Relaxed structures from a DFT study of the reaction O-H* + Ta(NMe2)5 → O-Ta(NMe2)4* + HNMe2 (first ligand exchange) on hydroxylated monoclinic ZrO2(001), with 7.5 bridging OH per nm²

They can include metastable forms and reference structures, such as a clean host or a free molecule. Learned potentials proposed many of the starting structures, and made any amorphous part.

A slab (C10H46N5O72TaZr32), relaxed in r2SCAN+rVV10 with the first 36 atoms held:
166
Lattice="10.2553 0 0 0 10.4642 0 0 0 32.5" pbc="T T F"
H 3.344 1.965 6.001
H 8.471 1.965 6.001
H 3.344 7.197 6
H 8.47 7.197 6.002
O 3.894 1.322 6.456
O 9.021 1.323 6.457
O 3.893 6.554 6.456
O 9.021 6.554 6.457
H 0.603 0.282 6.557
H 5.73 0.278 6.562
H 0.602 5.511 6.561
H 5.73 5.51 6.561
O 4.349 3.903 6.783
O 9.478 3.904 6.783
O 4.349 9.136 6.783
O 9.477 9.136 6.783
O 1.222 0.825 7.076
O 6.349 0.824 7.077
O 1.222 6.057 7.077
O 6.349 6.056 7.077
Zr 3.026 5.014 7.702
Zr 8.153 5.014 7.702
Zr 3.026 10.246 7.702
Zr 8.154 10.246 7.702
Zr 5.121 2.435 7.93
Zr 10.249 2.435 7.93
Zr 5.122 7.667 7.93
Zr 10.249 7.667 7.93
O 1.74 3.493 8.247
O 6.868 3.492 8.246
O 1.74 8.725 8.247
O 6.868 8.724 8.246
O 3.649 1.244 9.036
O 8.777 1.244 9.037
O 3.649 6.476 9.036
O 8.777 6.476 9.037
O 4.069 3.925 9.339
O 9.197 3.925 9.339
O 4.069 9.156 9.338
O 9.196 9.157 9.339
O 0.86 1.639 9.844
O 5.989 1.639 9.845
O 0.86 6.872 9.846
O 5.988 6.872 9.845
Zr 2.496 2.801 10.24
Zr 7.624 2.801 10.241
Zr 2.497 8.031 10.24
Zr 7.624 8.031 10.241
Zr 4.759 0.223 10.674
Zr 9.885 0.224 10.675
Zr 4.759 5.456 10.676
Zr 9.887 5.456 10.678
O 1.315 4.288 10.992
O 6.442 4.286 10.992
O 1.311 9.513 10.993
O 6.439 9.51 10.997
O 3.189 1.337 11.623
O 8.314 1.337 11.629
O 3.188 6.569 11.628
O 8.315 6.57 11.632
O 3.661 3.88 11.923
O 8.789 3.879 11.923
O 3.659 9.109 11.922
O 8.786 9.11 11.926
O 0.402 0.926 12.561
O 5.529 0.924 12.564
O 0.4 6.158 12.574
O 5.53 6.159 12.572
Zr 2.094 4.994 12.879
Zr 7.222 4.991 12.879
Zr 2.092 10.226 12.872
Zr 7.218 10.223 12.88
Zr 4.351 2.424 13.306
Zr 9.476 2.42 13.31
Zr 4.346 7.655 13.315
Zr 9.47 7.655 13.318
O 0.891 3.539 13.672
O 6.019 3.539 13.672
O 0.87 8.792 13.691
O 5.998 8.794 13.699
O 2.777 1.296 14.21
O 7.897 1.294 14.225
O 2.768 6.529 14.223
O 7.889 6.527 14.231
O 3.223 3.984 14.513
O 8.35 3.982 14.509
O 3.209 9.214 14.502
O 8.336 9.213 14.511
O 5.083 1.762 15.323
O 10.21 1.758 15.314
O 5.063 7.012 15.34
O 10.187 7.012 15.34
Zr 1.72 2.78 15.601
Zr 6.853 2.776 15.605
Zr 1.706 8.026 15.613
Zr 6.842 8.016 15.624
Zr 3.816 0.216 15.845
Zr 8.937 0.219 15.865
Zr 3.795 5.464 15.87
Zr 8.923 5.457 15.87
O 0.511 4.427 16.368
O 5.644 4.429 16.365
O 0.513 9.667 16.442
O 5.641 9.664 16.443
O 2.46 1.3 16.759
O 7.605 1.318 16.793
O 7.574 6.548 16.798
O 2.429 6.555 16.773
H 1.109 5.002 16.88
H 6.243 5.01 16.872
H 6.257 10.24 16.932
H 1.139 10.263 16.898
O 2.938 3.903 17.105
O 8.075 3.893 17.095
O 2.971 9.13 17.088
O 8.092 9.123 17.091
H 8.617 3.229 17.532
H 3.53 3.261 17.511
H 3.557 8.486 17.498
H 8.637 8.476 17.548
H 0.491 1.74 18.235
H 4.478 6.417 18.28
H 5.399 2.548 18.482
H 3.807 1.733 18.615
H 9.8 5.566 18.721
H 1.211 6.216 18.65
H 10.253 3.306 18.912
H 5.053 4.839 18.889
C 4.678 2.076 19.176
C 0.321 2.3 19.17
C 4.692 5.818 19.192
H 2.113 0.414 19.284
C 0.383 5.98 19.317
H 2.816 7.639 19.457
H 5.191 1.185 19.574
H 9.762 1.786 19.704
H 5.511 6.353 19.696
H 0.002 6.921 19.748
N 1.53 2.34 19.969
N 3.521 5.717 20.028
C 1.956 0.969 20.219
N 4.281 2.976 20.233
N 0.795 5.057 20.345
H 6.255 3.737 20.444
C 3.072 7.062 20.357
Ta 2.539 4.005 20.586
H 9.084 4.31 20.637
H 1.181 0.432 20.787
H 2.881 0.945 20.795
H 3.871 7.611 20.877
C 5.443 3.303 21.046
H 2.195 7.037 21
C 9.92 4.743 21.205
H 5.847 2.399 21.526
H 9.539 5.653 21.692
H 5.187 4.02 21.827
H 10.203 4.032 21.981
N 2.575 3.953 22.557
H 1.993 1.938 22.696
H 3.187 5.949 22.791
C 2.279 2.77 23.339
C 2.909 5.086 23.394
H 3.15 2.463 23.934
H 1.451 2.959 24.038
H 2.06 5.369 24.034
H 3.755 4.848 24.055

A slab (C10H46N5O72TaZr32), relaxed in r2SCAN+rVV10 with the first 36 atoms held:
166
Lattice="10.2553 0 0 0 10.4642 0 0 0 32.5" pbc="T T F"
H 3.344 1.965 6.001
H 8.471 1.965 6.001
H 3.344 7.197 6
H 8.47 7.197 6.002
O 3.894 1.322 6.456
O 9.021 1.323 6.457
O 3.893 6.554 6.456
O 9.021 6.554 6.457
H 0.603 0.282 6.557
H 5.73 0.278 6.562
H 0.602 5.511 6.561
H 5.73 5.51 6.561
O 4.349 3.903 6.783
O 9.478 3.904 6.783
O 4.349 9.136 6.783
O 9.477 9.136 6.783
O 1.222 0.825 7.076
O 6.349 0.824 7.077
O 1.222 6.057 7.077
O 6.349 6.056 7.077
Zr 3.026 5.014 7.702
Zr 8.153 5.014 7.702
Zr 3.026 10.246 7.702
Zr 8.154 10.246 7.702
Zr 5.121 2.435 7.93
Zr 10.249 2.435 7.93
Zr 5.122 7.667 7.93
Zr 10.249 7.667 7.93
O 1.74 3.493 8.247
O 6.868 3.492 8.246
O 1.74 8.725 8.247
O 6.868 8.724 8.246
O 3.649 1.244 9.036
O 8.777 1.244 9.037
O 3.649 6.476 9.036
O 8.777 6.476 9.037
O 4.069 3.925 9.338
O 9.197 3.925 9.337
O 4.069 9.157 9.339
O 9.197 9.157 9.339
O 0.861 1.638 9.844
O 5.987 1.641 9.848
O 0.861 6.87 9.844
O 5.986 6.875 9.847
Zr 2.497 2.8 10.239
Zr 7.624 2.801 10.24
Zr 2.496 8.032 10.24
Zr 7.624 8.032 10.241
Zr 4.76 0.222 10.677
Zr 9.887 0.224 10.676
Zr 4.758 5.456 10.676
Zr 9.885 5.456 10.675
O 1.309 4.28 10.996
O 6.443 4.289 10.987
O 1.311 9.513 10.996
O 6.443 9.516 10.995
O 3.187 1.337 11.629
O 8.315 1.336 11.629
O 3.186 6.57 11.628
O 8.314 6.569 11.629
O 3.658 3.878 11.92
O 8.788 3.877 11.918
O 3.66 9.111 11.924
O 8.789 9.109 11.925
O 0.403 0.929 12.565
O 5.526 0.918 12.571
O 0.401 6.161 12.567
O 5.524 6.154 12.573
Zr 2.091 4.992 12.875
Zr 7.22 4.993 12.873
Zr 2.09 10.222 12.879
Zr 7.224 10.227 12.879
Zr 4.342 2.419 13.308
Zr 9.478 2.425 13.311
Zr 4.349 7.658 13.314
Zr 9.474 7.656 13.316
O 6.012 3.536 13.664
O 0.874 3.562 13.694
O 0.878 8.783 13.69
O 6.015 8.78 13.684
O 2.761 1.293 14.226
O 7.902 1.302 14.226
O 2.768 6.526 14.223
O 7.896 6.533 14.225
O 3.214 3.978 14.502
O 8.34 3.989 14.493
O 3.214 9.211 14.507
O 8.346 9.226 14.511
O 5.065 1.771 15.323
O 10.203 1.769 15.329
O 5.069 7.017 15.335
O 10.203 6.991 15.337
Zr 1.723 2.782 15.618
Zr 6.84 2.772 15.595
Zr 1.721 8.011 15.616
Zr 6.847 8.016 15.611
Zr 3.806 0.219 15.862
Zr 8.932 0.231 15.876
Zr 8.935 5.441 15.858
Zr 3.803 5.455 15.851
O 0.513 4.427 16.436
O 5.656 4.466 16.356
O 0.515 9.648 16.413
O 5.647 9.671 16.417
O 2.481 1.327 16.793
O 7.53 1.279 16.777
H 6.276 5.084 16.793
O 7.576 6.526 16.783
O 2.471 6.554 16.792
H 1.131 5.009 16.917
H 1.122 10.207 16.931
H 6.266 10.293 16.853
O 8.089 3.851 17.045
O 2.966 3.902 17.084
O 2.96 9.129 17.094
O 8.11 9.098 17.082
H 3.509 3.255 17.546
H 8.69 8.443 17.481
H 3.505 8.478 17.544
H 8.594 3.258 17.61
H 0.095 1.503 18.046
H 5.147 2.48 18.525
H 9.103 0.39 18.706
H 6.361 3.746 18.778
C 10.002 0.961 18.948
H 8.723 5.607 19.035
H 6.851 9.402 19.149
H 0.557 0.258 19.198
H 9.866 4.255 19.169
C 5.542 3.213 19.26
H 5.809 0.336 19.437
H 4.729 3.928 19.466
H 1.279 2.965 19.706
C 9.245 4.942 19.74
C 6.444 10.063 19.925
N 9.735 1.871 20.034
H 9.909 5.577 20.348
H 8.866 9.119 20.31
H 6.827 5.746 20.421
C 0.72 2.461 20.509
N 5.994 2.564 20.46
H 4.258 1.349 20.628
N 8.299 4.226 20.569
H 5.814 9.445 20.585
N 7.508 0.25 20.664
H 1.383 1.684 20.919
Ta 7.937 2.234 20.92
C 8.448 9.712 21.137
C 4.89 2.025 21.225
C 7.397 5.193 21.181
H 0.528 3.195 21.294
H 4.239 2.836 21.586
H 9.277 10.175 21.677
H 6.688 4.703 21.85
H 7.961 5.938 21.763
H 7.953 9.001 21.816
H 5.249 1.465 22.09
N 8.151 2.245 22.891
H 9.233 4.046 22.97
H 7.12 0.445 23.238
C 8.865 3.268 23.637
C 7.632 1.228 23.792
H 9.72 2.835 24.175
H 8.444 0.769 24.373
H 8.21 3.734 24.386
H 6.926 1.669 24.509

A slab (C10H46N5O72TaZr32), relaxed in r2SCAN+rVV10 with the first 36 atoms held:
166
Lattice="10.2553 0 0 0 10.4642 0 0 0 32.5" pbc="T T F"
H 3.344 1.965 6.001
H 8.471 1.965 6.001
H 3.344 7.197 6
H 8.47 7.197 6.002
O 3.894 1.322 6.456
O 9.021 1.323 6.457
O 3.893 6.554 6.456
O 9.021 6.554 6.457
H 0.603 0.282 6.557
H 5.73 0.278 6.562
H 0.602 5.511 6.561
H 5.73 5.51 6.561
O 4.349 3.903 6.783
O 9.478 3.904 6.783
O 4.349 9.136 6.783
O 9.477 9.136 6.783
O 1.222 0.825 7.076
O 6.349 0.824 7.077
O 1.222 6.057 7.077
O 6.349 6.056 7.077
Zr 3.026 5.014 7.702
Zr 8.153 5.014 7.702
Zr 3.026 10.246 7.702
Zr 8.154 10.246 7.702
Zr 5.121 2.435 7.93
Zr 10.249 2.435 7.93
Zr 5.122 7.667 7.93
Zr 10.249 7.667 7.93
O 1.74 3.493 8.247
O 6.868 3.492 8.246
O 1.74 8.725 8.247
O 6.868 8.724 8.246
O 3.649 1.244 9.036
O 8.777 1.244 9.037
O 3.649 6.476 9.036
O 8.777 6.476 9.037
O 4.07 3.925 9.337
O 9.196 3.924 9.339
O 4.07 9.157 9.338
O 9.197 9.158 9.338
O 0.857 1.644 9.85
O 5.988 1.639 9.845
O 0.859 6.875 9.848
O 5.989 6.871 9.845
Zr 2.499 2.799 10.24
Zr 7.623 2.8 10.241
Zr 2.497 8.034 10.241
Zr 7.625 8.032 10.239
Zr 4.758 0.222 10.676
Zr 9.886 0.224 10.677
Zr 4.759 5.455 10.675
Zr 9.887 5.453 10.675
O 1.316 4.283 10.989
O 6.44 4.283 10.995
O 1.32 9.528 10.984
O 6.441 9.515 10.994
O 3.188 1.336 11.629
O 8.314 1.338 11.63
O 3.188 6.569 11.627
O 8.314 6.568 11.628
O 3.662 3.876 11.92
O 8.786 3.879 11.923
O 3.664 9.11 11.921
O 8.789 9.109 11.919
O 0.392 0.916 12.583
O 5.529 0.922 12.57
O 0.397 6.143 12.566
O 5.527 6.156 12.571
Zr 2.096 4.994 12.872
Zr 7.218 4.993 12.879
Zr 2.092 10.221 12.877
Zr 7.222 10.221 12.875
Zr 4.345 2.42 13.312
Zr 9.474 2.43 13.314
Zr 9.477 7.648 13.306
Zr 4.351 7.659 13.315
O 0.904 8.743 13.646
O 6.006 3.547 13.688
O 0.878 3.557 13.684
O 6.019 8.779 13.687
O 2.762 1.298 14.223
O 7.892 1.293 14.228
O 2.774 6.526 14.221
O 7.896 6.531 14.226
O 3.213 3.982 14.5
O 8.336 3.987 14.507
O 3.22 9.214 14.503
O 8.363 9.207 14.504
O 5.069 1.764 15.331
O 10.177 1.814 15.339
O 5.071 7.012 15.336
O 10.202 6.991 15.327
Zr 1.708 2.796 15.611
Zr 6.842 2.777 15.615
Zr 1.719 8.004 15.601
Zr 6.856 8.01 15.617
Zr 8.942 0.223 15.839
Zr 3.789 0.221 15.862
Zr 3.81 5.451 15.855
Zr 8.922 5.454 15.867
O 0.577 9.719 16.272
O 0.506 4.437 16.445
O 5.641 4.434 16.416
O 5.624 9.675 16.413
H 1.173 10.34 16.738
O 2.42 1.309 16.779
O 7.581 1.294 16.799
H 6.272 5.071 16.819
O 2.47 6.542 16.788
O 7.515 6.482 16.773
H 6.26 10.334 16.763
H 1.13 5.031 16.904
O 8.127 9.096 17.015
O 2.966 3.886 17.08
O 8.09 3.865 17.082
O 2.959 9.118 17.095
H 3.526 3.23 17.503
H 8.667 3.218 17.497
H 3.526 8.455 17.498
H 7.88 9.232 17.95
H 4.801 1.399 18.085
H 9.533 10.361 18.38
H 0.281 1.385 18.48
H 6.075 2.541 18.575
H 6.59 7.723 18.809
C 5.239 1.945 18.941
C 10.198 0.481 19.016
H 5.579 9.163 19.06
H 0.843 10.331 19.168
H 4.45 2.625 19.306
H 8.814 7.713 19.37
C 6.316 8.512 19.524
H 8.406 4.478 19.583
H 9.57 3.157 19.77
N 7.49 9.273 19.944
H 3.883 10.346 19.865
N 5.659 1.046 19.979
C 8.556 8.319 20.25
N 9.537 0.779 20.257
C 8.781 3.713 20.274
H 6.234 4.327 20.383
H 5.841 7.999 20.378
C 4.514 0.406 20.6
Ta 7.554 0.785 20.648
H 9.448 8.837 20.599
N 7.708 2.832 20.698
H 0.851 2.06 20.901
H 8.239 7.615 21.035
H 3.874 1.157 21.092
H 9.229 4.243 21.13
C 6.61 3.662 21.173
C 0.238 1.219 21.257
H 4.824 10.144 21.352
H 0.929 0.401 21.511
H 5.784 3.053 21.54
H 6.948 4.311 21.997
H 9.991 1.537 22.171
H 6.754 8.906 22.347
N 7.372 0.442 22.583
C 6.942 9.632 23.136
H 7.926 2.362 23.233
C 7.617 1.403 23.645
H 6.021 9.755 23.724
H 7.708 9.219 23.807
H 6.713 1.557 24.249
H 8.405 1.041 24.321

A slab (C10H46N5O72TaZr32), relaxed in r2SCAN+rVV10 with the first 36 atoms held:
166
Lattice="10.2553 0 0 0 10.4642 0 0 0 32.5" pbc="T T F"
H 3.344 1.965 6.001
H 8.471 1.965 6.001
H 3.344 7.197 6
H 8.47 7.197 6.002
O 3.894 1.322 6.456
O 9.021 1.323 6.457
O 3.894 6.554 6.456
O 9.021 6.554 6.456
H 0.603 0.282 6.557
H 5.73 0.278 6.562
H 0.602 5.511 6.561
H 5.73 5.51 6.561
O 4.349 3.903 6.783
O 9.478 3.904 6.783
O 4.349 9.136 6.783
O 9.477 9.136 6.783
O 1.222 0.825 7.076
O 6.349 0.824 7.078
O 1.222 6.057 7.077
O 6.349 6.056 7.077
Zr 3.026 5.014 7.702
Zr 8.153 5.014 7.702
Zr 3.026 10.246 7.702
Zr 8.154 10.246 7.702
Zr 5.121 2.435 7.93
Zr 10.249 2.435 7.93
Zr 5.122 7.667 7.93
Zr 10.249 7.667 7.93
O 1.74 3.493 8.247
O 6.868 3.492 8.246
O 1.74 8.725 8.247
O 6.868 8.724 8.246
O 3.649 1.244 9.036
O 8.777 1.244 9.037
O 3.649 6.476 9.036
O 8.777 6.476 9.036
O 4.069 3.925 9.339
O 9.197 3.925 9.339
O 4.069 9.156 9.338
O 9.195 9.156 9.339
O 0.86 1.64 9.845
O 5.989 1.638 9.845
O 0.859 6.873 9.847
O 5.988 6.872 9.845
Zr 2.495 2.801 10.24
Zr 7.624 2.801 10.241
Zr 2.497 8.032 10.24
Zr 7.624 8.031 10.241
Zr 4.759 0.223 10.674
Zr 9.885 0.223 10.675
Zr 4.759 5.456 10.676
Zr 9.887 5.456 10.678
O 1.315 4.287 10.992
O 6.443 4.287 10.991
O 1.311 9.514 10.992
O 6.438 9.51 10.998
O 3.189 1.337 11.623
O 8.314 1.337 11.629
O 3.188 6.569 11.628
O 8.315 6.57 11.631
O 3.661 3.88 11.924
O 8.79 3.878 11.922
O 3.659 9.109 11.921
O 8.785 9.111 11.926
O 0.402 0.925 12.562
O 5.528 0.923 12.565
O 0.399 6.156 12.576
O 5.529 6.158 12.572
Zr 2.094 4.993 12.881
Zr 7.221 4.991 12.878
Zr 2.092 10.226 12.872
Zr 7.217 10.223 12.881
Zr 4.35 2.424 13.307
Zr 9.477 2.421 13.309
Zr 4.345 7.655 13.315
Zr 9.468 7.655 13.318
O 0.893 3.537 13.672
O 6.02 3.539 13.671
O 0.869 8.792 13.689
O 5.996 8.794 13.701
O 2.776 1.296 14.211
O 7.901 1.293 14.225
O 2.769 6.529 14.223
O 7.886 6.527 14.23
O 3.224 3.984 14.516
O 8.35 3.982 14.507
O 3.208 9.213 14.498
O 8.335 9.213 14.512
O 5.086 1.76 15.322
O 10.21 1.76 15.32
O 5.06 7.013 15.345
O 10.182 7.016 15.336
Zr 1.72 2.781 15.605
Zr 6.855 2.775 15.603
Zr 1.705 8.024 15.609
Zr 6.842 8.015 15.626
Zr 3.818 0.214 15.843
Zr 8.938 0.218 15.866
Zr 3.794 5.463 15.875
Zr 8.923 5.457 15.866
O 0.517 4.444 16.361
O 5.647 4.425 16.363
O 0.514 9.665 16.443
O 5.642 9.663 16.446
O 2.472 1.301 16.762
O 7.604 1.317 16.793
H 1.122 5.048 16.836
O 2.405 6.54 16.768
O 7.573 6.545 16.798
H 6.246 5.01 16.866
H 6.259 10.243 16.931
H 1.14 10.256 16.903
O 2.942 3.896 17.107
O 8.08 3.891 17.093
O 2.973 9.121 17.081
O 8.093 9.121 17.093
H 3.524 3.244 17.511
H 8.62 3.227 17.532
H 3.56 8.483 17.497
H 8.641 8.475 17.546
H 0.51 1.764 18.166
H 4.442 6.424 18.21
H 5.408 2.496 18.565
H 3.804 1.705 18.694
H 1.182 6.322 18.708
H 0.063 3.365 18.788
H 4.998 4.843 18.831
H 9.777 5.661 18.759
C 0.343 2.356 19.083
C 4.652 5.829 19.128
H 2.051 0.403 19.303
C 4.668 2.056 19.26
C 0.357 6.058 19.368
H 2.856 7.713 19.452
H 9.752 1.886 19.609
H 5.483 6.36 19.617
H 5.163 1.177 19.703
H 10.224 6.977 19.838
N 1.535 2.372 19.905
N 3.487 5.752 19.971
C 1.895 0.996 20.216
N 4.264 3.006 20.273
C 3.091 7.103 20.336
H 6.229 3.802 20.424
N 0.773 5.091 20.357
Ta 2.518 4.039 20.562
H 9.068 4.304 20.556
H 1.089 0.511 20.787
H 2.807 0.951 20.808
H 3.907 7.609 20.873
H 2.211 7.098 20.975
C 5.429 3.393 21.057
C 9.885 4.705 21.171
H 5.848 2.52 21.58
H 9.483 5.575 21.711
H 5.167 4.147 21.8
H 10.164 3.944 21.901
N 2.542 3.99 22.536
H 3.153 1.986 22.672
H 1.94 5.986 22.786
C 2.862 2.813 23.318
C 2.238 5.126 23.383
H 2.003 2.494 23.924
H 3.695 3.016 24.007
H 3.108 5.41 23.991
H 1.415 4.89 24.074

A slab (C8H39N4O72TaZr32), relaxed in r2SCAN+rVV10 with the first 36 atoms held:
156
Lattice="10.2553 0 0 0 10.4642 0 0 0 32.5" pbc="T T F"
H 3.344 1.965 6.001
H 8.471 1.965 6.001
H 3.344 7.197 6
H 8.47 7.197 6.002
O 3.894 1.322 6.456
O 9.021 1.323 6.457
O 3.893 6.554 6.456
O 9.021 6.554 6.456
H 0.603 0.282 6.557
H 5.73 0.278 6.562
H 0.602 5.511 6.561
H 5.73 5.51 6.561
O 4.349 3.903 6.783
O 9.478 3.904 6.783
O 4.349 9.136 6.783
O 9.477 9.136 6.783
O 1.222 0.825 7.076
O 6.349 0.824 7.077
O 1.222 6.057 7.077
O 6.349 6.056 7.077
Zr 3.026 5.014 7.702
Zr 8.153 5.014 7.702
Zr 3.026 10.246 7.702
Zr 8.154 10.246 7.702
Zr 5.121 2.435 7.93
Zr 10.249 2.435 7.93
Zr 5.122 7.667 7.93
Zr 10.249 7.667 7.93
O 1.74 3.493 8.247
O 6.868 3.492 8.246
O 1.74 8.725 8.247
O 6.868 8.724 8.246
O 3.649 1.244 9.036
O 8.777 1.244 9.037
O 3.649 6.476 9.036
O 8.777 6.476 9.037
O 4.064 3.931 9.348
O 9.206 3.925 9.33
O 4.065 9.155 9.339
O 9.201 9.155 9.329
O 0.867 1.632 9.831
O 0.868 6.862 9.842
O 5.978 1.66 9.863
O 5.968 6.897 9.868
Zr 2.49 2.806 10.243
Zr 7.629 2.806 10.237
Zr 2.497 8.03 10.245
Zr 7.63 8.028 10.233
Zr 4.757 0.218 10.673
Zr 9.888 0.222 10.663
Zr 9.897 5.448 10.679
Zr 4.751 5.46 10.688
O 6.463 4.335 10.942
O 1.316 4.278 11.022
O 1.304 9.496 11.002
O 6.457 9.532 10.965
O 3.188 1.346 11.621
O 8.317 1.328 11.617
O 8.323 6.563 11.62
O 3.172 6.577 11.671
O 3.657 3.892 11.941
O 8.802 3.871 11.893
O 3.655 9.105 11.925
O 8.793 9.103 11.906
O 0.424 0.943 12.526
O 5.492 0.861 12.583
O 5.492 6.114 12.617
O 0.415 6.17 12.58
Zr 7.217 4.981 12.848
Zr 7.217 10.223 12.849
Zr 2.109 5.004 12.923
Zr 2.095 10.227 12.872
Zr 4.341 2.423 13.294
Zr 9.509 2.42 13.295
Zr 4.325 7.653 13.348
Zr 9.47 7.659 13.301
O 6.093 3.409 13.518
O 6.012 8.745 13.644
O 0.905 3.573 13.708
O 0.851 8.82 13.734
O 2.769 1.292 14.208
O 7.924 1.287 14.189
O 7.891 6.532 14.188
O 8.361 3.977 14.444
O 2.727 6.522 14.35
O 3.193 9.215 14.496
O 8.328 9.216 14.477
O 3.273 3.974 14.573
O 10.249 1.712 15.262
O 5.075 1.791 15.312
O 10.19 7.003 15.346
O 4.992 7.125 15.383
Zr 6.874 2.738 15.505
Zr 1.696 8.031 15.626
Zr 6.816 8.042 15.586
Zr 1.732 2.845 15.65
Zr 8.961 0.21 15.824
Zr 3.788 0.26 15.824
Zr 8.892 5.448 15.798
O 5.753 4.527 15.955
Zr 3.854 5.46 15.985
O 0.326 4.271 16.342
O 5.647 9.724 16.374
H 6.298 5.138 16.495
O 0.515 9.66 16.481
O 7.623 1.296 16.749
O 7.513 6.514 16.716
O 2.43 1.326 16.767
H 6.274 10.337 16.807
H 1.145 10.299 16.873
O 7.991 3.873 17.024
O 2.366 6.623 17.038
O 8.088 9.1 17.051
O 2.982 9.162 17.053
O 2.795 4.065 17.193
H 0.488 4.71 17.233
H 3.648 8.52 17.317
H 8.583 3.21 17.392
H 8.682 8.453 17.44
H 0.211 7.565 18.101
N 4.57 5.734 18.231
H 6.046 7.261 18.173
H 5.132 3.697 18.405
H 6.473 4.834 18.506
H 8.916 6.761 18.463
H 3.402 2.379 18.577
H 4.402 7.825 18.566
Ta 2.462 5.348 18.727
N 0.375 5.552 18.731
C 5.114 7.013 18.685
C 5.43 4.674 18.783
C 9.968 6.851 18.759
H 8.793 4.646 19.242
H 1.83 8.248 19.3
H 10.217 3.619 19.486
C 3.066 2.425 19.605
C 9.84 4.639 19.564
H 2.281 1.668 19.729
H 5.344 6.975 19.755
H 9.979 7.273 19.773
N 2.561 3.75 19.929
H 5.37 4.652 19.88
C 2.31 8.004 20.246
H 3.889 2.162 20.284
N 2.721 6.608 20.31
H 3.183 8.668 20.336
H 9.861 4.935 20.622
H 1.623 8.259 21.065
C 2.056 3.722 21.297
H 1.265 2.967 21.39
H 3.986 5.427 21.511
C 3.526 6.412 21.499
H 1.65 4.684 21.593
H 4.324 7.163 21.572
H 2.854 3.441 21.997
H 2.916 6.518 22.409

A slab (C8H39N4O72TaZr32), relaxed in r2SCAN+rVV10 with the first 36 atoms held:
156
Lattice="10.2553 0 0 0 10.4642 0 0 0 32.5" pbc="T T F"
H 3.344 1.965 6.001
H 8.471 1.965 6.001
H 3.344 7.197 6
H 8.47 7.197 6.002
O 3.894 1.322 6.456
O 9.021 1.323 6.457
O 3.893 6.554 6.456
O 9.021 6.554 6.456
H 0.603 0.282 6.557
H 5.73 0.278 6.562
H 0.602 5.511 6.561
H 5.73 5.51 6.561
O 4.349 3.903 6.783
O 9.478 3.904 6.783
O 4.349 9.136 6.783
O 9.477 9.136 6.783
O 1.222 0.825 7.076
O 6.349 0.824 7.077
O 1.222 6.057 7.077
O 6.349 6.056 7.077
Zr 3.026 5.014 7.702
Zr 8.153 5.014 7.702
Zr 3.026 10.246 7.702
Zr 8.154 10.246 7.702
Zr 5.121 2.435 7.93
Zr 10.249 2.435 7.93
Zr 5.122 7.667 7.93
Zr 10.249 7.667 7.93
O 1.74 3.493 8.247
O 6.868 3.492 8.246
O 1.74 8.725 8.247
O 6.868 8.724 8.246
O 3.649 1.244 9.036
O 8.777 1.244 9.037
O 3.649 6.476 9.036
O 8.777 6.476 9.037
O 4.074 3.925 9.332
O 9.195 3.927 9.345
O 4.072 9.158 9.327
O 9.2 9.157 9.334
O 0.859 1.642 9.845
O 5.976 1.662 9.858
O 0.853 6.873 9.853
O 5.985 6.887 9.861
Zr 2.499 2.798 10.231
Zr 7.62 2.808 10.249
Zr 2.498 8.029 10.227
Zr 7.631 8.037 10.245
Zr 4.757 0.22 10.667
Zr 9.883 0.224 10.674
Zr 4.78 5.442 10.676
Zr 9.876 5.455 10.684
O 1.309 4.287 10.979
O 6.471 4.303 10.996
O 1.311 9.522 10.976
O 6.467 9.552 10.951
O 3.185 1.337 11.621
O 8.305 1.339 11.637
O 3.196 6.563 11.615
O 8.302 6.568 11.669
O 3.665 3.872 11.899
O 8.793 3.879 11.949
O 3.653 9.108 11.885
O 8.798 9.096 11.915
O 0.384 0.915 12.572
O 5.509 0.892 12.579
O 0.39 6.143 12.575
O 5.52 6.109 12.593
Zr 7.235 10.24 12.849
Zr 2.081 4.977 12.852
Zr 7.256 5.001 12.929
Zr 2.081 10.221 12.851
Zr 4.359 2.43 13.294
Zr 9.459 2.422 13.344
Zr 4.331 7.641 13.26
Zr 9.475 7.64 13.338
O 6.071 3.495 13.634
O 6.042 8.729 13.568
O 0.881 3.519 13.667
O 0.885 8.757 13.664
O 2.76 1.295 14.2
O 7.88 1.286 14.248
O 2.741 6.519 14.181
O 7.899 6.544 14.342
O 3.205 3.964 14.453
O 3.223 9.216 14.457
O 8.347 9.23 14.474
O 8.384 4.026 14.581
O 5.039 7.039 15.248
O 10.177 1.736 15.342
O 5.046 1.843 15.332
O 10.211 7.011 15.371
Zr 6.789 8.067 15.5
Zr 1.692 2.771 15.577
Zr 6.879 2.782 15.589
Zr 1.756 8.014 15.59
Zr 3.791 0.259 15.798
Zr 3.825 5.439 15.772
Zr 8.914 0.147 15.896
Zr 8.943 5.552 16.097
O 5.688 9.793 16.138
O 5.665 4.469 16.26
O 0.5 4.4 16.375
O 0.564 9.711 16.356
H 6.286 10.418 16.601
H 6.25 5.144 16.675
O 2.604 6.594 16.733
H 1.179 10.371 16.745
O 2.433 1.316 16.772
O 7.583 1.276 16.809
O 7.237 6.542 16.908
O 2.953 3.908 17.041
H 1.099 4.889 16.963
O 8.05 8.918 17.045
O 3.029 9.146 17.042
O 8.028 3.867 17.12
H 3.635 8.476 17.377
H 3.482 3.24 17.487
H 8.581 3.211 17.553
H 0.573 7.895 17.923
N 9.492 6.304 18.331
H 5.53 5.237 18.471
H 1.364 6.405 18.455
H 4.909 10.456 18.542
H 6.685 0.084 18.648
C 0.481 7.032 18.583
Ta 7.641 7.67 18.63
H 10.138 9.623 18.564
H 0.154 4.501 18.99
N 5.874 8.632 19.034
C 5.799 10.082 19.074
H 8.65 4.581 19.248
C 9.567 5.159 19.253
H 6.488 4.121 19.438
C 5.986 5.099 19.448
H 4.494 7.063 19.401
H 9.345 0.406 19.548
H 3.816 8.687 19.487
C 9.715 9.832 19.541
H 0.496 7.416 19.613
C 4.704 8.085 19.708
N 6.905 6.169 19.762
N 8.626 8.929 19.853
H 5.69 10.428 20.112
H 5.177 5.048 20.19
H 9.75 5.504 20.28
H 0.272 9.773 20.278
H 4.826 8.092 20.803
C 7.242 6.098 21.176
C 8.071 9.287 21.151
H 7.913 10.371 21.215
H 7.115 8.795 21.33
H 7.564 5.081 21.438
H 8.06 6.77 21.434
H 6.376 6.34 21.81
H 8.756 9.008 21.964
